Calculated properties

amorphous InGaZnO4, O atom (bonded to 3 In; 3.16 Å from the defect) at an O vacancy (charge +2; the missing O was bonded to 3 In and 1 Ga; nearest metals Ga at 2.2 Å, In at 2.2 Å, In at 2.3 Å, In at 2.6 Å and Ga at 3.4 Å); HSE06 on r2SCAN geometries (remark: such values missed their lab check; a learned potential made the glass); quadrupole coupling C_Q of ¹⁷O: 4.44 MHz
α-quartz SiO2(0001) with 9.7 geminal silanols per nm², etch step (*O)2Si(OH)2 + HCl(g) → (*O)SiCl(OH)2 + *OH (HCl breaking the Si-O back bond), 1.44 nm² cell; rev-vdW-DF2//r2SCAN+rVV10 (remark: r2SCAN+rVV10 missed its lab check on barriers); activation barrier (from the adsorbed state): 1.72 eV; transition-state energy (relative to the separated reactants): 1.50 eV; reverse barrier: 0.45 eV; overall barrier (largest rise from any state to a later one): 1.72 eV